Simulation summary

| compound | space group | system | theory | result |
|---|---|---|---|---|
| Sn5SSe2Te2 | Imm2 | +2% biaxial strain in the (100) plane | DFT (PBEsol) | d_max from S to its first coordination shell 3.120 Å; strain component in the direction normal to (100) -1.307 % |
| SnS (tin monosulfide) | Pnma, no. 62 | under biaxial strain of -3% in the (100) plane | DFT (PBEsol) | d_max from S to its first coordination shell 2.680 Å; strain component in the direction normal to (100) 2.127 % |
| Na₂Bi₂S₃Se | Imm2, no. 44 | +0.8% [001] uniaxial strain | DFT (PBE) | d_max from S to its first coordination shell 3.258 Å; average strain perpendicular to the loading direction -0.085 % |
| Mg₃ZnCd₂S₃Se₃ | Cm, no. 8 | +1.5% [010] uniaxial strain | DFT (r2SCAN) | d_max from S to its first coordination shell 2.589 Å; average strain perpendicular to the loading direction -0.523 % |
| PdS₂ (palladium disulfide) | Pbca, no. 61 | - | PBE+D3(BJ) | d_max from S to its first coordination shell 2.346 Å |
| PbSnSTe | Pmm2, no. 25 | under biaxial strain of +1% in the (001) plane | DFT (LDA) | d_max from S to its first coordination shell 3.072 Å; strain component in the direction normal to (001) -0.821 % |
| ordered PdSe₁.₅S₀.₅ | P2₁, no. 4 | -1% [010] uniaxial strain | rev-vdW-DF2 | d_max from S to its first coordination shell 2.381 Å; average strain perpendicular to the loading direction 0.707 % |
| Cs₂AgTaS₄ | Fddd, no. 70 | -1.5% [100] uniaxial strain | DFT (PBEsol) | d_max from S to its first coordination shell 2.501 Å; average strain perpendicular to the loading direction 0.418 % |
| TaIrS4 | Pmn21 | -0.8% biaxial strain in the (001) plane | PBE+D3(BJ) | d_max from S to its first coordination shell 2.571 Å; strain component in the direction normal to (001) 0.588 % |
| PbHfS3 | Pnma | -1.5% uniaxial strain along [010] | DFT (PBE) | d_max from S to its first coordination shell 2.722 Å; average strain perpendicular to the loading direction 0.439 % |
| NbMo₃S₈ | Pmm2, no. 25 | under biaxial strain of +2.4% in the (010) plane | r2SCAN+D3(BJ) | d_max from S to its first coordination shell 2.470 Å; strain component in the direction normal to (010) -0.758 % |
| Mg5HgSTe2Se3 | Cm | +1.2% biaxial strain in the (100) plane | DFT (PBEsol) | d_max from S to its first coordination shell 2.526 Å; strain component in the direction normal to (100) -1.420 % |
| Ag₂Cu₂OS | Cmm2, no. 35 | -3% [100] uniaxial strain | DFT (PBE) | d_max from S to its first coordination shell 2.362 Å; average strain perpendicular to the loading direction 1.258 % |
| wittichenite Cu₃BiS₃ | - | under biaxial strain of -1.2% in the (100) plane | DFT (PBE) | d_max from S to its first coordination shell 2.618 Å; strain component in the direction normal to (100) 1.138 % |
| W2Mo2S3Se5 | Cm | +2% biaxial strain in the (100) plane | r2SCAN+D3(BJ) | d_max from S to its first coordination shell 2.443 Å; strain component in the direction normal to (100) -0.800 % |
| Mg₂Cd₆S₃Se₅ | Cm, no. 8 | under biaxial strain of +2% in the (001) plane | DFT (r2SCAN) | d_max from S to its first coordination shell 2.595 Å; strain component in the direction normal to (001) -2.339 % |
| BiSbSTe2 | Cm | -0.8% biaxial strain in the (100) plane | PBE+D3(BJ) | d_max from S to its first coordination shell 3.055 Å; strain component in the direction normal to (100) 0.892 % |
| Hg3S2Se | C2 | +2% biaxial strain in the (001) plane | PBE+D3(BJ) | d_max from S to its first coordination shell 2.414 Å; strain component in the direction normal to (001) -1.332 % |
| MgZn₃SSe₃ | Pm, no. 6 | under biaxial strain of -1% in the (001) plane | DFT (r2SCAN) | d_max from S to its first coordination shell 2.461 Å; strain component in the direction normal to (001) 1.204 % |
| W₃MoS₄Se₄ | Cm, no. 8 | under biaxial strain of +0.8% in the (100) plane | PBE+D3(BJ) | d_max from S to its first coordination shell 2.413 Å; strain component in the direction normal to (100) -0.288 % |
| AgCuAs₂S₂ | Pmn2₁, no. 31 | under biaxial strain of +0.5% in the (001) plane | DFT (PBE) | d_max from S to its first coordination shell 2.543 Å; strain component in the direction normal to (001) -0.595 % |
| La₄O₃S₃ | P2/m, no. 10 | pressure: 4.5 GPa | DFT (PBEsol) | d_max from S to its first coordination shell 2.967 Å; ΔV/V -5.418 % |
| HfSnS₄ | Cmmm, no. 65 | -0.75% [100] uniaxial strain | DFT (PBEsol) | d_max from S to its first coordination shell 2.631 Å; average strain perpendicular to the loading direction 0.109 % |
| bismuthinite (bismuth sulfide) | Pnma, no. 62 | under biaxial strain of -1.2% in the (001) plane | r2SCAN+D3(BJ) | d_max from S to its first coordination shell 3.028 Å; strain component in the direction normal to (001) 0.847 % |